Computed values

- amorphous InGaZnO4 capped with amorphous HfO2, mean line of the regular Zn atoms inside the amorphous InGaZnO4 in a stack: PBEsol on HSE06 geometries (remark: one small model of the interface) std. dev. over atoms of the initial-state Zn 2p BE shift 0.27 eV